First-principles data

compound & symmetry & functional & theoretical electronic band gap [eV] \\
\hline
Rb2NaNbTe4 & I-42m & r²SCAN+rVV10 & 1.16 \\
Ca1 Cl6 Na1 Ru1 & P-31c & r²SCAN+rVV10 & 0.67 \\